Calculated properties

Within a mean-field microkinetic model on r²SCAN+rVV10//rev-vdW-DF2 (worse than guessing on published processes), thermal ALD of ruthenium films on Ru(0001) from RuOF₄, with SiH(CH₃)₃ as the second reactant (doses: 10 Pa for 2 s then 100 Pa for 10 s, with 5 s purges) (remark: this model missed its lab check; some by-products' volatility is assumed; no growth of Ru, with solid C favoured; that may be false, as this functional puts deposition too far uphill; not yet steady; the outcome rests on a by-product's vapour pressure, which is very unsure) is found to have a net GPC (Ru, 200 °C) of 0.00 atoms/nm².